First-principles data

With MACE-MPA-0+D3(BJ) (machine-learned potential), we obtain for Cu2HgIn2Se5 in #8 an average volume per atom of 25.4 Å^3/atom.
Calculations on Sc4Sb2SiP in #164 with HISS yield an average volume per atom of 22.3 Å^3/atom.
Calculations on MgHg3Se2Te2 in #35 (same cell size and shape as MgCd3Se2Te2) with r2SCAN (remark: doubtful: the gap is so narrow that the bands may be inverted) yield a hole effective mass (harmonic mean over directions) of 0.113 m_0.
Calculations on ZrTi6C2N5 in #8 with SOGGA yield a DOS within ~0.4 eV of EF of 0.344 states/eV per atom.
Calculations on Zr2CoPd3Ge3 in #38 with PBEsol yield a ρ_calc of 9.130 g/cc, a mean distance to the closest neighbouring atom of 2.564 Å, a lattice constant a of 3.969 Å, a lattice parameter b of 10.58 Å, a c of 6.745 Å and a Zr-site bond length averaged over the 11 nearest neighbours of 2.926 Å.
With GW (G0W0@HSE06), we obtain for Mg2Be4Se3Te3 in P3m1 (on the lattice of Cd2Be4Se3Te3) a calculated Eg^dir of 2.707 eV.
Calculations on LiPtNiGa in F-43m with TM yield a ΔHf of -0.53 eV atom⁻¹.
Calculations on C4O2Se4 in #14 (+0.75% biaxial strain parallel to (010)) with r2SCAN+D3(BJ) yield a hole effective mass (harmonic mean over directions) of 3.156 m_0, an E_strain of 0.254 meV per atom and a direction-averaged in-plane stress σip (positive for tension) of 0.292 GPa.
Calculations on PdBr2 in Pa-3 with PET-OMat-S (machine-learned potential) yield a Hill shear modulus of 6.29 GPa, a VRH Young's modulus of 18.22 GPa, an elastic stiffness constant C11 of 63.49 GPa, an elastic stiffness constant C12 of 57.30 GPa, an elastic stiffness constant C44 of 10.07 GPa and a νH of 0.449.
Calculations on Sn2H2Cl4 in P21/c (at 1 GPa) with HSE06+BSE yield a binding energy E_bind of the lowest momentum-direct exciton of 0.738 eV, a first bright exciton energy EX of 3.605 eV and a n_BSE(589 nm) of 2.168.
Calculations on LaSn in #221 with BEEF-vdW (remark: without LO-TO splitting) yield a highest-frequency Γ mode without LO–TO splitting of 100 cm-1.
With PBEsol, we obtain for CsMg2Zn2Bi3 in R-3m an average volume per atom of 31.4 Å^3/atom.